Calculated properties

At the DD-PBE0 on HSE06 geometries level, a pair made of sulfur at the oxygen position and nitrogen at the oxygen position in zinc oxide (ZnO) (charge 0, spin 1/2, about Cs symmetry, nucleus: Zn with 2 O at 1.95 Å, 1 N at 1.98 Å and 1 S at 2.26 Å, 1.98 Å from the atom with the most spin) (remark: the isotropic part lacks core polarization) shows an isotropic ⁶⁷Zn hyperfine coupling a of -18.3 MHz and an axial ⁶⁷Zn hyperfine coupling b (A∥ = a + 2b) of 6.41 MHz.